Simulation summary

Q: What does r²SCAN+rVV10 give for tetragonal HfH2(101) on top of tetragonal BaTiO3(100) (remark: this method failed a lab check: work of separation)?
A: The interfacial work of separation is 2.07 J/m².

Q: What does r²SCAN+rVV10 give for P63/mmc Ti(0001) on P63/mmc Pt2Si3(0001)?
A: The interfacial work of separation is 4.40 J/m², the smallest cross-interface atomic separation is 2.48 Å and the Φ(Ti) − Φ(Pt2Si3) is 0.25 eV.

Q: What does r²SCAN+rVV10 give for Pnma PtSi(011) on Pm-3m LaB6(111)?
A: The interfacial work of separation is 1.82 J/m², the smallest cross-interface atomic separation is 1.99 Å and the Φ(PtSi) − Φ(LaB6) is 1.12 eV.

Task: estimate the r²SCAN+rVV10 result for tetragonal Gd2BiO2(001) on top of cubic Y2C3(100).
Answer: interfacial work of separation 1.99 J/m², smallest cross-interface atomic separation 2.84 Å and Φ(Gd2BiO2) − Φ(Y2C3) 1.92 eV

Task: estimate the r²SCAN+rVV10 result for P63/mmc Hf(0001) on P21/c Sr2B2O5(001) (remark: this method failed a lab check: work of separation).
Answer: interfacial work of separation 1.45 J/m²

Task: estimate the r²SCAN+rVV10 result for cubic FeCo(110) on top of cubic SiC2N4(110) (remark: this method failed a lab check: work of separation).
Answer: interfacial work of separation 0.98 J/m²

Task: estimate the r²SCAN+rVV10 result for tetragonal BaHBr(001) on top of GaSe(0001) [P-6m2].
Answer: interfacial work of separation 0.20 J/m², smallest cross-interface atomic separation 3.62 Å and dipole-induced potential shift at the interface 0.36 eV

Task: estimate the r²SCAN+rVV10 result for cubic NiSi2(110) on top of monoclinic Bi2In4S9(100) (remark: this method failed a lab check: work of separation).
Answer: interfacial work of separation 0.48 J/m²

Q: What does r²SCAN+rVV10 give for orthorhombic DyCl3(001) on top of monoclinic AlNbO4(001)?
A: The interfacial work of separation is 0.27 J/m², the smallest cross-interface atomic separation is 2.82 Å and the dipole-induced potential shift at the interface is -0.65 eV.

Q: What does r²SCAN+rVV10 give for cubic Mg2Ge(110) on top of orthorhombic Ba2ZnAs2(010)?
A: The interfacial work of separation is 0.65 J/m², the smallest cross-interface atomic separation is 2.82 Å and the dipole-induced potential shift at the interface is 1.70 eV.

Q: What does r²SCAN+rVV10 give for tetragonal AlInAs2(001) [zincblende (100)] on top of cubic SrO(100)?
A: The interfacial work of separation is 0.82 J/m², the smallest cross-interface atomic separation is 2.19 Å and the dipole-induced potential shift at the interface is 2.35 eV.

Task: estimate the r²SCAN+rVV10 result for orthorhombic LaAsTe(001) on top of tetragonal MgSiAs2(110).
Answer: interfacial work of separation 0.78 J/m², smallest cross-interface atomic separation 2.64 Å and dipole-induced potential shift at the interface -0.75 eV